DFT results

formula, space group, system, method, remark, result
am-Ga₂O₃, -, "Ga atom (bonded to 4 O; 3.98 Å from the defect) at an O vacancy (charge 0; the missing O was bonded to 3 Ga; nearest metals Ga at 1.5 Å, Ga at 1.7 Å, Ga at 2.2 Å, Ga at 3.3 Å and Ga at 3.5 Å)", LAK on r²SCAN geometries, such values missed their lab check; a learned potential made the glass, quadrupole coupling C_Q of ⁷¹Ga 23.3 MHz
am-InGaZnO₄, -, "O atom (bonded to 1 In and 2 Ga; 3.44 Å from the defect) at an O vacancy holding one H (charge +1; as H on metal; the missing O was bonded to 3 In and 1 Zn; nearest metals Zn at 1.8 Å, In at 2.2 Å, In at 2.3 Å, In at 2.5 Å and Zn at 3.0 Å)", HSE06 on r²SCAN geometries, such values missed their lab check; a learned potential made the glass, quadrupole coupling C_Q of ¹⁷O 4.63 MHz
monoclinic HfO₂, -, "Fe interstitial defect (Feᵢ), charge -1, spin 1/2, about C1 symmetry, nucleus: Hf with 7 O at 2.05 to 2.30 Å and 1 Fe at 2.62 Å, 2.62 Å from the atom with the most spin", r²SCAN on HSE06 geometries, -, net spin on the atom (in its Voronoi cell) -0.058 electrons
neutral H atom interacting with a neutral Mn atom in vacuum, -, "lowest-energy electronic solution found, head-on encounter, energy as ECM", scalar-relativistic LDA, not checked against measurements, distance of closest approach (at 1000 eV) 0.1501 Å; distance of closest approach (at 3000 eV) 0.0733 Å
electron-impact ion-pair formation from gas-phase IrO(OH) giving Ir(OH)⁺ and O⁻, -, -, PBE0-D3(BJ)//ωB97X-D3(BJ), not checked against measurements, thermochemical threshold energy at 0 K 12.94 eV
perovskite SrHfO₃ with 1 Mg substituting for Hf and 1 O vacancy per 8 formula units, -, "stress-free P1 cell, most stable ordering found, pseudocubic frame with a ≤ b ≤ c", DFT-LDA, the same calculation in r2SCAN+rVV10 missed its lab check, soft-mode frequency along a 197 cm-1; soft-mode frequency along b 250 cm-1; soft-mode frequency along c 211 cm-1; soft-mode share of the ionic permittivity along a 0.12; soft-mode share of the ionic permittivity along b 0.08; soft-mode share of the ionic permittivity along c 0.13
reaction AlH(N(CH3)2)* → Al(N(CH3)2)* + H* on Al-terminated γ-TiAl(110), -, -, optB88-vdW//rev-vdW-DF2, "the same calculation in rev-vdW-DF2 missed its lab check; no saddle, as the path falls straight to the products", energy of the proposed path's top above the adsorbed reactant 0.30 eV
initially clean InP(110) after adsorption of 10.9 F atoms per nm², -, "removal of one surface atom as PF3(g), 1.47 nm² supercell", RPBE//r²SCAN+rVV10, "not checked against measurements; a rebuilt layer, which a real surface needn't reach; an upper bound", "removal energy (at the easiest site found, with any ligands taken from the surface) 0.47 eV"
reaction Ir(acac)(CO)2* + O* → Ir(acac)(CO)* + CO2* on Ir(111) precovered with 5.0 O per nm², -, "1.61 nm² cell, acac: acetylacetonate", harmonic transition-state theory on r²SCAN+rVV10//rev-vdW-DF2, "the same calculation in rev-vdW-DF2 missed its lab check on clean surfaces' barriers; the barrier may be too high, as the path starts above the reactants' lowest state; the barrier may be too low, as DFT didn't follow the whole path; DFT didn't follow the whole path; may be too fast, as any rise to the separated fragments isn't counted", "log10 of the forward rate constant in s⁻¹ (200 °C, per site at unit coverages) -7.3; log10 of the forward rate constant in s⁻¹ (300 °C, per site at unit coverages) -4.1; log10 of the forward rate constant in s⁻¹ (400 °C, per site at unit coverages) -1.8"
bilayer of α-In2Se3-type Ga2Se3 (fourfold side up) on α-In2Se3-type Ga2Se3 (fourfold side down) sliding from AbBcA BaCcB to AbBcA CbAaC stacking, -, "registry given bottom first, anions in caps", rev-vdW-DF2, the same calculation in r2SCAN+rVV10 missed its lab check; sensitive to the choice of valence shells, width of a shear domain wall (Frenkel-Kontorova model) 3.48 nm
solid Nb(NtBu)(NMe2)3, -, "R3̄ molecular crystal, primitive cell of 2 formula units, disorder represented by an ordered model", r²SCAN-D4//rev-vdW-DF2, the same calculation in rev-vdW-DF2 missed its lab check on differences between like compounds, static sublimation energy (no vibrations) 91.9 kJ/mol; sublimation enthalpy at 298 K 87.6 kJ/mol; D4 dispersion part of the static sublimation energy 58.7 kJ/mol
an N dangling bond (backed by two Si) near the interface of Si3N4 on Si(001), -, "1.6 Å into the amorphous Si3N4 from interface 1, total charge +1, reaction: N-H + H in a bond of the channel → bare N + H2", HISS, one path at one site in one model; not checked against measurements, forward barrier 2.75 eV
clean Ru(0001) surface, -, "(2,4-dimethylpentadienyl)(ethylcyclopentadienyl)ruthenium adsorbed on a full inhibitor layer of acetic acid (bound by AcOH → C2H3O2* + ½ H2; 7.6 per nm²), less one molecule per cell,, surface cell area 1.57 nm²", optB88-vdW//r²SCAN+rVV10, not checked against measurements, molecular adsorption energy (negative if bound) -0.72 eV
amorphous Al₂O₃ with 7.2×10¹⁴ OH/cm², -, "reaction O-H* + AlMe2(OiPr) → O-AlMe(OiPr)* + CH4 (AlMe2(OiPr) = isopropoxodimethylaluminium), surface cell area 1.11 nm²", ωB97M-V//r²SCAN+rVV10, r2SCAN+rVV10 missed its lab check on barriers; includes a surface proton's move; one patch of a glass that a learned potential made; the slab has a lower form, activation barrier (from the adsorbed state) 1.00 eV
diamond cubic Si, -, "Te–H defect pair (Te(Si)–Hᵢ), charge +1, C3v symmetry, atom: the defect's H, with 1 Si as neighbours", r2SCAN meta-GGA, -, "single-atom (Einstein) wavenumber (stiffest axis, with all other atoms held) 1919 cm-1; single-atom (Einstein) wavenumber (middle axis, with all other atoms held) 798 cm-1; single-atom (Einstein) wavenumber (softest axis, with all other atoms held) 788 cm-1"
gas-phase reaction AsPhCl2 → AsCl2 + Ph, -, -, PBE0-D3(BJ), not checked against measurements, bond dissociation enthalpy at 298 K 293.6 kJ/mol; reaction entropy at 298 K and 1 bar 181 J/(mol K)
gas-phase reaction ZrMe(OMe)3 → ZrMe(OMe)2 + OMe, -, -, a collision-limit estimate on r²SCAN-D4//PBE0-D3(BJ), not checked against measurements, log10 of an upper bound on the high-pressure rate constant in s⁻¹ (200 °C) -32.2; log10 of an upper bound on the high-pressure rate constant in s⁻¹ (300 °C) -23.1; log10 of an upper bound on the high-pressure rate constant in s⁻¹ (400 °C) -16.7
amorphous TiO₂ with 4.1×10¹⁴ OH/cm², -, "MoCl5 adsorbed on a full inhibitor layer of butanethiol (bound by BuSH + OH* → C4H9S* + H2O; 2.7 per nm²), less one molecule per cell,, surface cell area 1.46 nm²", optB88-vdW//r²SCAN+rVV10, not checked against measurements; one patch of a glass that a learned potential made, molecular adsorption energy (negative if bound) -1.82 eV
gaseous SnCpCl3, -, name: trichloro(cyclopentadienyl)tin, ωB97X-D3(BJ), -, Hirshfeld charge on the Sn atom 0.54 e; Hirshfeld charge on the cyclopentadienyl ligand 0.00 e; least positive Hirshfeld charge on one Cl atom -0.18 e; most positive Hirshfeld charge on one Cl atom -0.17 e
amorphous In-Ga-Zn oxide (In:Ga:Zn = 1:3:2), -, "O atom (neighbours Ga at 1.90 Å (which has 5 O), Ga at 1.94 Å (4 O), Zn at 2.18 Å (4 O), In at 2.25 Å (5 O); 1.91 Å from the defect) at an O vacancy (charge +2; the missing O was bonded to 3 Ga; nearest metals Ga at 1.9 Å, Ga at 1.9 Å, Ga at 2.4 Å, Zn at 2.7 Å and Zn at 3.1 Å), 1 eV broadening, energy scale calibrated to ZnO's measured peak", r²SCAN with a full core hole, such values missed their lab check; a learned potential made the glass, onset of the O K-edge absorption (where the cross-section reaches 0.25 Mb) 531.94 eV; centroid of the O K-edge absorption (over 528 to 548 eV) 538.75 eV; peak energy of the O K-edge absorption (1st of 3 peaks) 535.0 eV; peak energy of the O K-edge absorption (2nd of 3 peaks) 537.6 eV; peak energy of the O K-edge absorption (3rd of 3 peaks) 547.0 eV
amorphous In-Ga-Zn oxide (In:Ga:Zn = 1:2:1), -, "Ga atom (bonded to 4 O; 3.24 Å from the defect) at an O vacancy (charge 0; the missing O was bonded to 1 In, 2 Ga and 1 Zn; nearest metals Ga at 1.6 Å, In at 1.6 Å, Zn at 1.9 Å, Ga at 3.2 Å and Ga at 3.2 Å)", r2SCAN meta-GGA, such values missed their lab check; a learned potential made the glass; includes a lasting rearrangement of the glass, quadrupole coupling C_Q of ⁷¹Ga 15.3 MHz; field-gradient asymmetry η 0.66
TiAlN₂, I4₁/amd, "F interstitial defect (Fᵢ), F_N plus the kicked-out N atom, p_HF = p_H₂ = 1 bar, competing compounds not considered", PBEsol on rescaled r²SCAN geometries, not checked against measurements, log10 of the solubility in F atoms per host atom (100 °C) -67.4; log10 of the solubility in F atoms per host atom (400 °C) -39.5; log10 of the solubility in F atoms per host atom (800 °C) -26.4
gaseous OsBr4⁺, -, cation of: osmium tetrabromide, ωB97M-V//ωB97X-D3(BJ), -, ground-state spin multiplicity 2
the reaction 2 CoCp(CO)2(g) + 1/2 Si2Cl6(g) + 5/2 H2(g) → Co2Si(s) + 2 CpH(g) + 4 CO(g) + 3 HCl(g), -, -, ωB97M-V with measured sublimation enthalpies and rev-vdW-DF2's formation energy of the solid, this method missed its lab check, reaction enthalpy at 298 K 0.58 eV
the product complex of the gas-phase ligand exchange IrF6 + Al(CH3)2Cl → IrClF5 + Al(CH3)2F, -, quartet, PBE0-D3(BJ)//ωB97X-D3(BJ), not checked against measurements; strong spin-orbit coupling is left out, enthalpy at 298 K relative to the separated reactants -267.6 kJ/mol
"bare, unpassivated (110) NiAl", -, "F atom (bonded to Si; one of 2 alike) of intact adsorbed SiF2, at a coverage of 1.08/nm²", PBEsol ΔSCF on r²SCAN+rVV10 geometries, "its lab check passed, but had no case like this", "core-level F 1s binding energy (from the Fermi level, calibrated to one measured line) 685.51 eV"
a-InGaZnO (In:Ga:Zn = 5:1:6), -, "O atom (bonded to 2 In and 2 Zn; 3.50 Å from the defect) at an O vacancy (charge +2; the missing O was bonded to 2 In and 2 Zn; nearest metals Zn at 2.3 Å, In at 2.4 Å, Zn at 2.5 Å, In at 2.6 Å and Zn at 3.0 Å)", r2SCAN meta-GGA, "not checked against measurements; a learned potential made the glass; without the cell's charged background, about 0.2 eV higher per unit of positive charge; with the core hole its sign may differ", initial-state O 1s binding-energy shift (relative to its element's mean in the defect-free film) 0.37 eV; initial-state O 1s binding-energy shift (relative to the same atom without the defect) 0.21 eV
hydroxylated monoclinic ZrO₂ (1̄11) surface with a bridging OH density of 4.5 nm⁻², -, "inhibitor layer of acetylacetone (enol) (bound by Hacac + OH* → C5H7O2* + H2O), surface cell area 1.33 nm²", optB88-vdW//r²SCAN+rVV10, r2SCAN+rVV10 missed its lab check on layers' densities and losses, saturation coverage (until sites run out or further molecules gain over 1.0 eV less than the first) 3.0 molecules per nm²
surface-bound CH on the (110) facet of molybdenum, -, supercell area of 1.12 nm², rev-vdW-DF2, -, work function (0.9 per nm²) 4.75 eV; mean Bader charge per adsorbate (0.9 per nm²) -0.98 e; work function (3.6 per nm²) 4.54 eV; mean Bader charge per adsorbate (3.6 per nm²) -0.97 e; work function (5.3 per nm²) 4.52 eV; mean Bader charge per adsorbate (5.3 per nm²) -0.93 e
gaseous In(SiH3)3, -, name: tris(silyl)indium, PBE0-D3(BJ)//ωB97X-D3(BJ), not checked against measurements, vertical ionization energy 8.63 eV; adiabatic ionization energy 7.87 eV; vertical electron affinity 1.17 eV; adiabatic electron affinity 1.48 eV; anion vertical detachment energy 2.01 eV
(Sc_Al)₂ complex at the 180° domain wall lying in the (213̄0) plane of wurtzite AlN, -, "IDB*, kink density 1 per 2.5 cells, wall displacement via kink migration, defect charge state q = 0, located at (0.333, 0.667, 0) and (-0.333, 0.333, 0.5) in the non-polar reference (parent) cell, wall coverage one per 82 Å²", r²SCAN+rVV10, not checked against measurements, highest overall climb for the wall to pass the defect (easier direction) 1.103 eV; highest overall climb for the wall to pass the defect (harder direction) 1.103 eV; barrier for the same area of wall without the defect 1.025 eV
(101) face of alpha-cristobalite SiO₂ carrying 4.9 hydroxyls per square nanometre as single silanols, -, "surface O atom (bonded to Si, and to Al of the adsorbate; 0.3 Å below the adsorbate-free surface's top heavy atom) beside the adsorbed product of the step O-H* + AlEt3 → O-AlEt2* + C2H6, at a coverage of 0.61/nm²", PBEsol ΔSCF on r²SCAN+rVV10 geometries, "its lab check passed, but had no case like this; the product may have lower forms", "core-level O 1s binding energy (from the vacuum level of the adsorbate-free surface, calibrated to one measured line) 536.51 eV; core-level O 1s binding-energy shift (relative to the substrate's own line) -1.43 eV"